At the optB86b-vdW level, a 5-layer stack of WSe2 in AbA BcB CbC BcB CbC stacking (sites lettered from the bottom, anions in capitals) (remark: not checked against measurements) shows a van der Waals gap between the facing atomic planes of layers 1 and 2 from the bottom of 3.198 angstrom, a van der Waals gap between the facing atomic planes of layers 2 and 3 from the bottom of 3.189 angstrom, a van der Waals gap between the facing atomic planes of layers 3 and 4 from the bottom of 3.190 angstrom and a van der Waals gap between the facing atomic planes of layers 4 and 5 from the bottom of 3.189 angstrom. According to rev-vdW-DF2, 5-layer WS2 with AbA BcB CaC AbA BcB stacking (site order: bottom to top, uppercase = anion) (remark: not checked against measurements) has a van der Waals gap between the facing atomic planes of layers 1 and 2 from the bottom of 3.051 angstrom, a van der Waals gap between the facing atomic planes of layers 2 and 3 from the bottom of 3.050 angstrom, a van der Waals gap between the facing atomic planes of layers 3 and 4 from the bottom of 3.050 angstrom and a van der Waals gap between the facing atomic planes of layers 4 and 5 from the bottom of 3.051 angstrom.